Simulation summary

When an In atom (bonded to 5 O at 2.05 to 2.18 Å) in In-Zn-O in the amorphous phase (In:Zn at. ratio 5:1) (undefected host, quenched structure no. 5) is calculated with r2SCAN with semicore states (remark: such values missed their lab check, which had only other elements; a learned potential made the glass), the QCC C_Q for In-115 is 220 MHz.
When an In atom (bonded to 6 O; 3.85 Å from the defect) at an O vacancy holding one H (charge +1; as H on metal; the missing O was bonded to 2 In and 2 Ga; nearest metals Ga at 2.0 Å, In at 2.0 Å, In at 2.2 Å, Ga at 2.5 Å and Ga at 3.7 Å) in In-Ga-O in the amorphous phase (In:Ga at. ratio 2:1) is calculated with LAK on r2SCAN geometries (remark: such values missed their lab check, which had only other elements; a learned potential made the glass), the QCC C_Q for In-115 is -154 MHz.
We ran LAK on r2SCAN geometries on an In atom (bonded to 6 O at 2.08 to 2.30 Å) in In-Zn-O in the amorphous phase (In:Zn at. ratio 2:1) (undefected host, quenched structure no. 3) (remark: such values missed their lab check, which had only other elements; a learned potential made the glass) and found that its QCC C_Q for In-115 is -167 MHz.